When the band of the O-H stretch of hydrogen-bonded OH bonded to Si (the 3rd highest in wavenumber of 3 such; one mode per cell) at the reacting site after the step O-H* + SiMe3(OEt) → O-SiMe2(OEt)* + CH4 on amorphous SiO₂ with a surface OH density of 4.1 nm⁻² (computational cell 1.5 nm² in area) is calculated with r2SCAN+rVV10 (remark: such values missed their lab check in r2SCAN+rVV10; one small patch, and a learned potential made the glass; the product may have lower forms; rough for a hydrogen-bonded group), the 0→1 transition wavenumber (Morse oscillator estimate) is 2922 1/cm.